Calculated properties

The open step (edge ∥ [11-2]) on the (111) surface (Ti termination) of TiN (space group Fm-3m, cubic) (1 ML high, unreconstructed) was studied in DFT (PBEsol) (remark: the same calculation in r2SCAN+rVV10 missed its lab check; the unreconstructed terrace may be unstable against steps), where its line energy of an isolated step (extrapolated from terraces 4.5 to 13.4 Å wide) equals -190.7 meV/Å. The step along [3-31] on the (110) surface of WSi2 (C11b structure, unreconstructed, one layer high) was studied in r2SCAN+rVV10 on rescaled PBEsol geometries (remark: this method missed its lab check), where its line energy of an isolated step (extrapolated from terraces 3.4 to 10.2 Å wide) equals 128.7 meV/Å.